CoOs3Si4 (space group R3) by r2SCAN -> theoretical E_g 0.00 eV
KNbSe2 (space group P63/mmc), start: r²SCAN by GW (G₀W₀@r²SCAN) -> theoretical E_g 1.10 eV